DFT results

Task: estimate the r2SCAN result for YRhSn in P-62m.
Answer: main component V_zz of the EFG tensor at Y -2.68 ×10²¹ V/m², EFG asymmetry parameter η at the Y site 0.91, main component V_zz of the EFG tensor at Sn -8.11 ×10²¹ V/m² and EFG asymmetry parameter η at the Sn site 0.51

Task: estimate the r2SCAN result for monoclinic Sc₆Ge₂SbSe₃ in C2/m.
Answer: main component V_zz of the EFG tensor at Ge -0.74 ×10²¹ V/m², EFG asymmetry parameter η at the Ge site 0.40, magnitude of the Ge quadrupole coupling constant 3.50 MHz, maximum germanium nuclear quadrupole resonance (NQR) frequency 0.575 MHz, main component V_zz of the EFG tensor at Sb 0.80 ×10²¹ V/m² and EFG asymmetry parameter η at the Sb site 0.41

Q: What does r2SCAN give for tetragonal La₂Pd₄CuAl₃ in P4̄m2?
A: The main component V_zz of the EFG tensor at La is -3.67 ×10²¹ V/m², the EFG asymmetry parameter η at the La site is 0.37, the magnitude of the La quadrupole coupling constant is 18.3 MHz, the maximum lanthanum nuclear quadrupole resonance (NQR) frequency is 3.86 MHz, the main component V_zz of the EFG tensor at Cu is 1.92 ×10²¹ V/m² and the EFG asymmetry parameter η at the Cu site is 0.00.

Q: What does r2SCAN give for orthorhombic Zr₅Sb in Cmmm?
A: The main component V_zz of the EFG tensor at Sb is -1.04 ×10²¹ V/m², the EFG asymmetry parameter η at the Sb site is 0.53, the magnitude of the Sb quadrupole coupling constant is 13.7 MHz and the maximum antimony nuclear quadrupole resonance (NQR) frequency is 3.90 MHz.

Q: What does r2SCAN give for Sr2PtGa3Al4 in P-4m2?
A: The main component V_zz of the EFG tensor at Sr is -1.92 ×10²¹ V/m², the EFG asymmetry parameter η at the Sr site is 0.03, the magnitude of the Sr quadrupole coupling constant is 14.2 MHz and the maximum strontium nuclear quadrupole resonance (NQR) frequency is 2.37 MHz.

Task: estimate the r2SCAN+rVV10 result for tetragonal AgCu₂AsTe₄ in I4̄2m.
Answer: main component V_zz of the EFG tensor at As 1.29 ×10²¹ V/m², EFG asymmetry parameter η at the As site 0.00, magnitude of the As quadrupole coupling constant 9.73 MHz, maximum arsenic nuclear quadrupole resonance (NQR) frequency 4.86 MHz, main component V_zz of the EFG tensor at Te 62.4 ×10²¹ V/m² and EFG asymmetry parameter η at the Te site 0.00

Task: estimate the r2SCAN result for tetragonal NiCuSn₄ in P4/mmm.
Answer: main component V_zz of the EFG tensor at Ni -0.66 ×10²¹ V/m², EFG asymmetry parameter η at the Ni site 0.00, magnitude of the Ni quadrupole coupling constant 2.59 MHz, maximum nickel nuclear quadrupole resonance (NQR) frequency 1.30 MHz, main component V_zz of the EFG tensor at Cu 0.10 ×10²¹ V/m² and EFG asymmetry parameter η at the Cu site 0.00

Task: estimate the r2SCAN result for rhombohedral SrMg₄AgZn₂ in R3̄m.
Answer: main component V_zz of the EFG tensor at Sr -1.60 ×10²¹ V/m², EFG asymmetry parameter η at the Sr site 0.00, magnitude of the Sr quadrupole coupling constant 11.8 MHz, maximum strontium nuclear quadrupole resonance (NQR) frequency 1.97 MHz, main component V_zz of the EFG tensor at Ag 3.02 ×10²¹ V/m² and EFG asymmetry parameter η at the Ag site 0.00

Task: estimate the r2SCAN result for Mg8PtSi2 in C2/m.
Answer: main component V_zz of the EFG tensor at Si -0.77 ×10²¹ V/m² and EFG asymmetry parameter η at the Si site 0.07

Task: estimate the r2SCAN+rVV10 result for triclinic C₆H₃ONCl₄ in P1̄.
Answer: main component V_zz of the EFG tensor at O -16.1 ×10²¹ V/m², EFG asymmetry parameter η at the O site 0.01, magnitude of the O quadrupole coupling constant 9.99 MHz, maximum oxygen nuclear quadrupole resonance (NQR) frequency 3.00 MHz, main component V_zz of the EFG tensor at N -4.11 ×10²¹ V/m² and EFG asymmetry parameter η at the N site 0.55

Task: estimate the r2SCAN+U result for Ba2La3Cr3Ti2O15 in Cmmm.
Answer: main component V_zz of the EFG tensor at Ba -2.65 ×10²¹ V/m², EFG asymmetry parameter η at the Ba site 0.66, magnitude of the Ba quadrupole coupling constant 15.1 MHz, maximum barium nuclear quadrupole resonance (NQR) frequency 8.08 MHz, main component V_zz of the EFG tensor at Ti -0.81 ×10²¹ V/m² and EFG asymmetry parameter η at the Ti site 0.87

Q: What does r2SCAN give for orthorhombic CaNi₂In in Pmma?
A: The main component V_zz of the EFG tensor at Ca is 1.23 ×10²¹ V/m², the EFG asymmetry parameter η at the Ca site is 0.32, the magnitude of the Ca quadrupole coupling constant is 1.21 MHz, the maximum calcium nuclear quadrupole resonance (NQR) frequency is 0.258 MHz, the main component V_zz of the EFG tensor at In is 7.43 ×10²¹ V/m² and the EFG asymmetry parameter η at the In site is 0.89.